Computed values

Formula; Case; Functional; Bader atomic charge of In [e]; net Bader charge of all ligands [e]; Δz of the In atom (positive outward) [Å]; Shortest In-surface bond distance, d_min [Å]; CN of In to the surface (remaining bonds, excluding ligands)
InF3(01-12); top In atom (originally bonded to 6 F) carrying 2 OH (the surface has 2 F fewer), 1.17 nm² cell; r²SCAN+rVV10; 2.16; -1.25; -0.03; 2.09; 4